r²SCAN+rVV10 predicts that the reaction Si-CH3 + CH3OH → Si-OCH3 + CH4 of one molecule with one Si-CH3 bond in amorphous Si40C44H60 (SiC:H, [H] = 42 at.%) (silicon–carbon bond of 1.86 Å taken as representative, attacked silicon with 4 C neighbours, leaving carbon bonded to 3 H and 1 Si at 107°, 113° and 114° to the bond, with the molecule nearby before it reacts) (remark: the glass is a bond-switching model) has a Si(attacked)–C(leaving) distance of 1.87 Å, an internuclear distance r between the attacked silicon and the oxygen of the attacking molecule of 5.24 Å, an internuclear distance r from the transferred H to the O of the attacking molecule of 0.97 Å and a distance between the leaving C and the transferred H of 5.37 Å. r²SCAN+rVV10 predicts that the reaction Si-C + HCl → Si-Cl + H-C of one molecule with one Si-C bond in a-SiOCN (11 at.% H, Si40O40N18C10H14 supercell) (at one 1.98 Å bond picked for a low product, with the attacked Si bonded to 2 O, 1 N and 1 C, and the leaving C to 2 H and 2 Si at angles of 97°, 109° and 140° to the bond, in the product) (remark: the glass is a bond-switching model) has a Si(attacked)–C(leaving) distance of 3.58 Å, an internuclear distance r between the attacked silicon and the chlorine of the attacking molecule of 2.04 Å, an internuclear distance r from the transferred H to the Cl of the attacking molecule of 2.71 Å and a distance between the leaving C and the transferred H of 1.09 Å. r²SCAN+rVV10 predicts that the reaction Si-C + HBr → Si-Br + H-C of one molecule with one Si-C bond in organosilicate glass (SiCOH) with 25% of its bridges as Si-CH2-Si (Si32C16O48H32 model) (initial state with the molecule beside one typical 1.85 Å bond, which joins the target Si (neighbors: 2 O, 2 C) to the leaving C (neighbors: 2 H, 2 Si, angles to this bond 110°, 110° and 111°)) (remark: the glass is a bond-switching model) has a Si(attacked)–C(leaving) distance of 1.85 Å, an internuclear distance r between the attacked silicon and the bromine of the attacking molecule of 4.52 Å, an internuclear distance r from the transferred H to the Br of the attacking molecule of 1.44 Å and a distance between the leaving C and the transferred H of 3.70 Å.